Calculated properties

crystal; space group; case; method; rms displacement of Sn along one axis at 298 K from a machine-learned potential [Å]
Re3SnAs6; Fmm2; element: Sn; a learned potential, harmonic, on a structure that the potential relaxed and DFT didn't; 0.063